Computed values

Compound, Case, Method, Remark, "Zn 2p3/2 binding energy (referenced to the vacuum level of the adsorbate-free surface, calibrated to one measured line) [eV]"
pristine (001) facet of m-HfO2, "Zn atom (bonded to 2 C, and to 2 O of the surface) of intact adsorbed ZnEt2, coverage 0.95 per nm²", r²SCAN ΔSCF on r²SCAN+rVV10 geometries, "its lab check passed, but had no case like this; the surface is metastable, as it has a lower form; its calibration, in a metal, may not carry over", 1026.85
"(0001)-oriented wurtzite-phase ZnO, surface-hydroxylated to 5.6 bridging OH groups/nm²", "surface Zn atom (bonded to 4 O; 1.4 Å below the adsorbate-free surface's top heavy atom) beside the adsorbed product of the step OH* + NH3 → NH2* + H2O, coverage 0.92 per nm²", HSE06 ΔSCF on r²SCAN+rVV10 geometries, "the slab has an unscreened polarization field; the slab's own field lowers the top's lines by roughly 0.2 eV against the substrate's; its calibration, in a metal, may not carry over; the product may have lower forms", 1024.84
"hydroxylated α-Al2O3(0001), with 15.3 bridging OH per nm²", "Zn atom (bonded to 3 O of the surface) of the adsorbed product of the step O-H* + O-ZnEt* → (O)2Zn* + C2H6 (earlier: ZnEt2 binds at O-H and loses Et as C2H6), coverage 0.73 per nm²", PBEsol ΔSCF on r²SCAN+rVV10 geometries, "its lab check passed, but had no case like this; its calibration, in a metal, may not carry over; the product may have lower forms", 1025.72
"hydroxylated rutile SnO2(110), with 4.7 terminal OH and 4.7 bridging OH per nm²", "Zn atom (in C2H5Zn; bonded to C, and to 2 O of the surface) of the adsorbed product of the step O-H* + ZnEt2 → O-ZnEt* + C2H6, coverage 0.78 per nm²", HSE06 ΔSCF on r²SCAN+rVV10 geometries, "its lab check passed, but had no case like this; its calibration, in a metal, may not carry over; the product may have lower forms", 1027.29